First-principles data

Within r2SCAN+rVV10, BaCeNiSe4 (space group #11) is found to have a partial DOS of Ba 5d states at E_F per eV and Ba atom of 0.034, a partial DOS of Ce 5d states at E_F per eV and Ce atom of 0.036, a partial DOS of Ce 4f states at E_F per eV and Ce atom of 2.72, a partial DOS of Ni 3d states at E_F per eV and Ni atom of 0.35 and a partial DOS of Se 4p states at E_F per eV and Se atom of 0.14. Within r2SCAN+rVV10, Rb4GeSiS6 (space group Cm) is found to have a ΔE_f of -1.22 eV per atom. Rb3Mg2USe6 (space group C2/m) was studied in r2SCAN+rVV10, where its ⟨q_Bader⟩(Rb) equals 0.78 e, its ⟨q_Bader⟩(Mg) equals 1.69 e, its ⟨q_Bader⟩(U) equals 2.05 e and its ⟨q_Bader⟩(Se) equals -1.30 e. In the lab, ZnSb (orthorhombic, Pbca) shows a hole mass of 0.53 m_e. Within r2SCAN+rVV10, zinc monoantimonide (space group #14) is found to have an electron density-of-states effective mass of 0.32 m0, a N_c at 300 K of 4.5e+18 cm^-3, a CB1–CB2 separation of 0.15 eV, a hole eff. mass of 0.22 m0, a hole DOS effective mass of 0.98 m0 and a VB effective density of states at 300 K of 2.4e+19 cm^-3. Within r2SCAN, Fe4CoNi (space group #12) is found to have a shear modulus of 69.7 GPa, a Young modulus of 186 GPa, a Poisson ratio (ν) of 0.33, a density of 8.16 g/cc, a bulk modulus B of 186 GPa and a universal elastic anisotropy index of 2.4. Within r2SCAN, La2In3Ga (space group Fmmm) is found to have a CIELAB lightness L* of 72, an a* (CIELAB colour) of 4, a CIE b* of -3 and a C* of 6. ScHfCu10 (space group Pmmm) was studied in r2SCAN, where its absolute value of the nuclear quadrupole coupling constant of hafnium equals 1546 MHz and its highest Hf NQR frequency equals 331 MHz. Within r2SCAN+rVV10, CsZnAmTe3 (space group #63) is found to have an absolute value of the nuclear quadrupole coupling constant of zinc of 7.88 MHz and a highest Zn NQR frequency of 2.32 MHz. Within r2SCAN, FePd2Cu2 (space group C2/m) is found to have a single-crystal elastic constant C46 of -11.5 GPa. Within r2SCAN+U, NaCr(CO3)(SO4) (space group #4) is found to have a conduction-band effective mass along b of 1.1 m0. NiPt (space group #129) was studied in r2SCAN, where its shortest Ni–Ni distance equals 2.42 Å and its NN Ni–Pt separation equals 2.60 Å. Within r2SCAN, TaNb4W4 (space group #139) is found to have an ε″ (interband, 0.5 eV) of 87, an ε″ (interband, 0.75 eV) of 45, an ε″ (interband, 1 eV) of 38, an ε″ (interband, 1.25 eV) of 27, an ε″ (interband, 1.5 eV) of 23 and an ε″ (interband, 2 eV) of 23. La12RuIr6 (space group #148) was studied in r2SCAN, where its NN La–Ir separation equals 2.79 Å and its NN La–Ru separation equals 2.80 Å. Within r2SCAN, Rb2KCaF5 (space group #123) is found to have a m_n* parallel to the (001) plane of 0.55 m0 and a m_e*[001] of 0.74 m0. Within r2SCAN+rVV10, Tl2NpGeS4 (space group #10) is found to have an electron occupation of the 4s subshell per germanium atom of 1.9, a centroid of the occupied Ge 4s PDOS (E_VBM = 0) of -6.19 eV, an electron occupation of the 4p subshell per germanium atom of 1.7, an electron occupation of the 3p subshell per sulfur atom of 4.5 and a centroid of the occupied S 3p PDOS (E_VBM = 0) of -2.76 eV. HfRuRhIn (space group #216) was studied in r2SCAN, where its mean atomic volume equals 16.5 Å3/atom.